First-principles data

formula, space group, case, method, result, measured
RuCo2Ni2Si10, "R3m, rhombohedral", -, r²SCAN, DOS near E_F (about ±0.4 eV) 0.261 states/eV per atom, -
CdGeTi2O6, "R3, rhombohedral", with the lattice vectors of MgGeTi2O6, r²SCANh, calculated band-gap energy 2.06 eV, -
rhombohedral BaTiO3, -, -1% [0001] uniaxial strain, GW (G0W0 from PBEsol), calculated minimum vertical band gap 4.581 eV, "unstrained BaTiO3 (tetragonal, P4mm): smallest direct gap 3.05 eV (single crystal, 298 K, from k^2 extrapolation, optical absorption edge)"
KBiZr2O6, "C2/m, monoclinic", -, MACE-MPA-0 (machine-learned potential), Hill shear modulus 30.78 GPa; E_VRH 82.63 GPa, -
EuCrBC, "Pmmn, orthorhombic", -, PBE+U, volume 13.5 Å³ per atom, -
zinc-blende AlP, F-43m, -, PBE0@PBE, calculated minimum vertical band gap 4.827 eV, smallest direct gap 3.6 eV (298 K)
ScTiGa2, "Pmm2, orthorhombic", -, GGA-PBEsol, volume 17.7 Å³ per atom, -
AlC2, "P6/mmm, hexagonal", with the lattice vectors of AlB2, GGA-PBE, mean nearest-neighbor separation 1.955 Å; average C-site bond length (3 nearest neighbors) 1.737 Å, -
antifluorite Li2Se, -, "(110) biaxial strain, ε = +1.5%", GGA-PBE, ΔE vs. the undeformed cell 1.722 meV/atom; average in-plane stress (tensile positive) 1.105 GPa, -
KSnPBr2, "P-6m2, hexagonal", -, HSEsol, calculated band-gap energy 0.00 eV, -
Cr2Te3, "R-3, rhombohedral", "+3.6% strain along the [0001] axis, no transverse cell relaxation", HSE, max. atomic spin moment m_s 3.232 μB, "unstrained Cr2Te3 (P-31c): ordered moment 2.1 μB (for Cr, neutron diffraction)"
AlSbO4, "P3121, trigonal", -, SevenNet-l3i5 (machine-learned potential), volume 16.1 Å³ per atom, -